First-principles data

ωB97X-D3(BJ) predicts that gaseous ZrCl4(SMe2)⁻ (doublet, anion of: tetrachloro(dimethyl sulfide)zirconium) has a θ_max(Cl–Zr–S) of 170 °.